Computed values

Calculations on Bi3SrO4I3 [I4mm] with r2SCAN+rVV10 yield a number of 6s electrons per bismuth atom in filled states of 1.8, a VBM-referenced center of mass of the occupied Bi 6s partial DOS of -9.99 eV, a number of 6p electrons per bismuth atom in filled states of 1.5, a VBM-referenced center of mass of the occupied Bi 6p partial DOS of -4.61 eV, a number of 2p electrons per oxygen atom in filled states of 5.0 and a VBM-referenced center of mass of the occupied O 2p partial DOS of -3.47 eV. Calculations on Np2CeLi3S6 [C2/m] with DFT-r2SCAN yield an energy above the hull (EAH) of 30 meV/atom, an E_coh per atom of 4.88 eV atom⁻¹ and a density of 5.20 g/cm³. With r2SCAN+rVV10, we obtain for OsBr2Cl6 [P21/c] an electron effective mass of 5.90 m_e. Calculations on Na4Al3Si9O24Cl [P1] with DFT-r2SCAN yield an average net Bader charge per Na atom of 0.91 e, an average net Bader charge per Al atom of 2.59 e, an average net Bader charge per Si atom of 3.35 e, an average net Bader charge per O atom of -1.70 e and an average net Bader charge per Cl atom of -0.88 e. With DFT-r2SCAN, we obtain for Pt2Ag2O7 [Fd-3m] a B_0 of 183 GPa. Calculations on Be2TlRb3F8 [P-3m1] with DFT-r2SCAN yield a volume of 17.7 Å³ per atom. With DFT-r2SCAN, we obtain for AlFeVC [P-3m1] an E_f of -0.26 eV atom⁻¹. With r2SCAN+rVV10, we obtain for Bi2SnLa4Te [I-4m2] an average Bader volume of La of 25.2 Å^3, an average Bader volume of Sn of 46.2 Å^3, an average Bader volume of Bi of 46.6 Å^3 and an average Bader volume of Te of 43.8 Å^3. Calculations on RhZrAs [Pnma] with DFT-r2SCAN yield a (ρλ)_max (worst transport axis) of 224 ×10⁻¹⁶ Ω m². With DFT-r2SCAN, we obtain for Nd5Ni6In11 [Cmmm] a density of states at the Fermi level of 0.36 per eV per atom. With DFT-r2SCAN, we obtain for Sr2Ir3PdAs4 [P-4m2] (remark: metallic, and in good metals electrons carry most of the heat) a B/G of 3.26, a longitudinal sound velocity of 4.23 km s⁻¹, a shear sound velocity of 1.97 km s⁻¹, an average acoustic velocity of 2.22 km s⁻¹, a Debye temperature (Θ_D) of 247 K and a κ_ph,min of 0.64 W m-1 K-1. Calculations on SnMg2ScC [P4/mmm] with DFT-r2SCAN yield an E_f of -0.32 eV atom⁻¹. Calculations on WMo3Se8 [P-6m2] with r2SCAN shifted to the HSE06 gap with spin–orbit coupling yield a refractive index for 589 nm light polarised normal to the c axis of 4.77 and a refractive index n_c at 589 nm of 3.38. With DFT-r2SCAN, we obtain for PaAlCaO5 [C2/c] an average net Bader charge per Ca atom of 1.65 e, an average net Bader charge per Al atom of 2.56 e, an average net Bader charge per Pa atom of 3.00 e and an average net Bader charge per O atom of -1.44 e. Calculations on Co(H2PO2)Cl·H2O [Pbca] with r2SCAN+U+rVV10 yield a largest magnetic moment from the spin density integrated over an atomic sphere of 2.61 μ_B, an average spin splitting in the highest 1 eV of occupied states of 0.012 eV, an avg. spin splitting (CBM to CBM + 1 eV) of 0.004 eV and a relative energy of the lowest-lying non-altermagnetic spin structure (lowest altermagnet taken as zero) of 0.0 meV per magnetic atom. Calculations on MgCuSbSe3 [P21/m] with DFT-r2SCAN yield a (ρλ)_max (worst transport axis) of 256 ×10⁻¹⁶ Ω m².